When YHCl₂ (P6₃/mmc, #194) (+1% uniaxial strain along [1-100]) is calculated with rMGGAC, the hole mass (harmonic mean over directions) is 1.924 m_e.
When Ce₂TiO₆ (cerium titanium oxide) (P3̄m1, #164) is calculated with r2SCAN+rVV10, the hole mass (harmonic mean over directions) is 1.026 m_e.
We ran r²SCAN on Bi₂Si₂O₇ (C2/m, #12) (+1% biaxial strain in the (001) plane) and found that its hole mass (harmonic mean over directions) is 0.922 m_e, its energy relative to the unstrained cell is 1.197 meV/atom and its mean in-plane stress, positive in tension is 1.557 GPa.
We ran PBEsol on Hf₂La₂SiO₉ (C2/m, #12) (on the lattice of La2Ti2SiO9) (remark: doubtful) and found that its hole mass (harmonic mean over directions) is 1.546 m_e.